Task: estimate the rev-vdW-DF2 result for Cu2LiKBr4 (I222) (-1% strain applied along the [010] axis).
Answer: calculated smallest direct gap 2.643 eV

Task: estimate the HSE06 result for RuIr2CuAl4 (P4mm) (remark: doubtful: it includes the strain energy of another functional's geometry).
Answer: energy of formation -0.90 eV/atom

Q: What does LDA give for TiAl4GeO10 (Amm2) (remark: doubtful: it includes the strain energy of another functional's geometry)?
A: The energy of formation is -3.17 eV/atom.

Q: What does mBEEF give for Ga4Bi3Sb (P-43m)?
A: The density of states within about 0.4 eV of the Fermi level is 0.092 states/eV per atom and the energy of mixing from GaSb and GaBi in the F-43m structure is -8.206 meV/atom.